First-principles data

## amorphous oxide with a metal composition of In:Ga:Zn = 4:2:3, O atom (bonded to 1 In, 1 Ga and 1 Zn; 2.67 Å from the defect) at interstitial H (charge -1; as H on metal; nearest metals In at 1.8 Å, In at 2.1 Å, Zn at 2.5 Å, Ga at 2.5 Å and Zn at 3.2 Å)
r2SCAN results
remark: not checked against measurements; a learned potential made the glass; usually not the lowest form at this charge; without the cell's charged background, about 0.2 eV higher per unit of positive charge; with the core hole its sign may differ
initial-state O 1s core-level shift (CLS) from the mean O binding energy in the defect-free film: -0.15 eV
initial-state oxygen 1s core-electron binding energy minus that of the same atom without the defect: -0.30 eV

## clean tungsten (110) surface, reaction Ru(tmm)(CO)3 → C7H5O3Ru* + H* (by C-H scission; Ru(tmm)(CO)3 = tricarbonyl(trimethylenemethane)ruthenium) at a full inhibitor layer of (dimethylamino)trimethylsilane (bound by SiMe3(NMe2) → SiC5H14N* + ½ H2; 2.0 per nm²), supercell area of 1.48 nm²
optB88-vdW//r2SCAN+rVV10 results
remark: not checked against measurements
transition-state energy relative to the separated reactants: 0.74 eV
activation barrier from the adsorbed state: 1.26 eV
transition-state energy difference between the inhibited and uninhibited surfaces (inhibited − uninhibited, each at its best site): 5.33 eV
energy of the adsorbed products relative to the separated reactants: -0.07 eV

## surface step NbBr5* + Si* ⟶ NbBr4* + SiBr* on NbSi2(10-12) terminated by Si
r2SCAN+rVV10//rev-vdW-DF2 results
remark: this method puts whole depositions too far uphill
reaction energy at infinite separation of the adsorbed species: -0.91 eV

## amorphous oxide with a metal composition of In:Ga:Zn = 2:2:1, O atom (bonded to 1 In and 2 Ga at 1.80 to 2.19 Å), defect-free quenched configuration #5
r2SCAN with semicore states results
remark: such values missed their lab check; a learned potential made the glass
C_Q(¹⁷O): 5.12 MHz

## aqueous conversion of [In(C6H8N3O2)(H2O)3]²⁺ (octahedral, singlet, ligand bound by 1 amine N, 1 carboxyl O and 1 ring N, protonated at ring N) to [In(C6H8N3O2)(H2O)4]²⁺ (pentagonal bipyramidal, singlet, ligand bound by 1 amine N, 1 carboxyl O and 1 ring N, protonated at ring N), balanced by liquid water; ligand, in any protonation state: L-histidinate
LC-ωPBE-D3(BJ)/SMD//B3LYP-D4 with no outer waters results
remark: not checked against measurements
standard ΔG at 25 °C: 20.4 kJ mol⁻¹

## (0001) surface of β-Si3N4 with NH2 and NH coverages of 6.0 and 6.0 nm⁻², surface N atom (bonded to 2 H and Si, and to Hf of the adsorbate; 0.2 Å above the adsorbate-free surface's top heavy atom) beside the adsorbed product of the step N-H* + Hf(OtBu)4 → N-Hf(OtBu)3* + tBuOH, coverage 0.67 × 10¹⁴ cm⁻²
HSE06 ΔSCF on r2SCAN+rVV10 geometries results
remark: its lab check passed, but had no case like this; the product may have lower forms
N 1s core ionization energy (relative to the vacuum level of the surface with no adsorbate, calibrated using one experimental peak): 402.67 eV
N 1s binding energy shift relative to the substrate peak: 2.23 eV

## baddeleyite-type HfO2, boron interstitial (B_i), total magnetization (μB): 1 for q = 0, 0 for q = -1
r2SCAN results
remark: one charge is never the lowest (negative U); such values missed their lab check
relaxation energy in charge state 0, from the equilibrium geometry of charge state -1: 1.41 eV
relaxation energy in charge state -1, from the equilibrium geometry of charge state 0: 1.07 eV

## reduced-density amorphous InGaZnO4 (ρ = 5.53 g cm⁻³), In atom (with a share of the trapped electrons; neighbours O at 2.17, 2.20, 2.25, 2.31 and 2.39 Å; nearest metal In at 3.14 Å; 1.89 Å from the defect) at an O vacancy (charge 0; the missing O was bonded to 2 In and 1 Zn; nearest metals In at 1.6 Å, In at 1.9 Å, Zn at 3.4 Å, Zn at 3.4 Å and Zn at 3.5 Å)
HSE06 on r2SCAN geometries results
remark: such values missed their lab check, which had only other elements; a learned potential made the glass
¹¹⁵In quadrupolar coupling constant C_Q: -128 MHz
EFG asymmetry parameter η: 0.69